{"formula": "Rh4SrP3", "sg": "P4/mmm, no. 123", "case": "applied [110]–[001] shear of +3.6%", "xc": "PBEsol+DMFT", "largest lasting moment of a d shell in the paramagnet [μB]": 0.017, "largest instantaneous moment of a d shell [μB]": 1.199, "mass enhancement of the quasiparticles": 1.059}
{"formula": "Hg2Cd3S3Se2", "sg": "Imm2", "xc": "TM", "remark": "doubtful: it includes the strain energy of another functional's geometry", "formation energy [eV per atom]": -0.38}
{"formula": "W7Co6", "sg": "R-3m", "case": "-1.2% biaxial strain in the (10-10) plane", "xc": "DFT-PBEsol", "volume [Å³ per atom]": 12.7}
{"formula": "C8H10P2", "sg": "P21/c, no. 14", "xc": "r2SCAN+D3(BJ)-ATM", "remark": "doubtful", "hole mass (harmonic mean over directions) [m_e]": 3.551}
{"formula": "NbTi2SiGe5", "sg": "C2, no. 5", "case": "at p = 4 GPa", "xc": "DFT-HSE06", "calculated band gap [eV]": 0.00}
{"formula": "AuCoBa2N2", "sg": "Pmmm, no. 47", "xc": "DFT-r2SCAN", "density of states within about 0.4 eV of the Fermi level [states/eV per atom]": 0.338, "largest spin moment on one atom [μB]": 1.547}
{"formula": "Al2CoFe5", "sg": "Pbam, no. 55", "xc": "DFT-r2SCAN", "volume [Å³ per atom]": 12.1}
{"formula": "TiZr3Se8", "sg": "Cmmm, no. 65", "case": "uniaxially strained by -1.5% along [010]", "xc": "DFT-HSE06", "lattice constant a [Å]": 8.957, "lattice constant b [Å]": 8.896, "lattice constant c [Å]": 7.608, "density [g/cm³]": 5.223, "mean distance to the nearest neighbour [Å]": 2.570, "shortest distance from Ti to its first shell of neighbours [Å]": 2.504}